First-principles data

Crystal & System & Functional & Distance from the sheet's mid-plane [Å] & Electrons lost by Ag according to Bader charge analysis [e] & Hirshfeld spin population of Ag, N↑ − N↓ [μ_B] & Total spin magnetic moment [μ_B] & Minimum Ag–Se distance [Å] & Minimum Ag–Mo distance [Å] \\
\hline
single silver adatom on suspended monolayer MoSe2 (1H polytype) without defects & at the top of the penetration barrier & r2SCAN+rVV10 & 0.00 & 0.10 & 0.03 & 1 & 2.50 & 2.54 \\